First-principles data

Calculations on gaseous SiH3Cl (name: chlorosilane) with G0W0@ωB97X-D3(BJ)//ωB97X-D3(BJ) (remark: not checked against measurements) yield an electron binding energy of occupied level 5, numbered downward from the highest with degenerate levels taken together of 25.5 eV.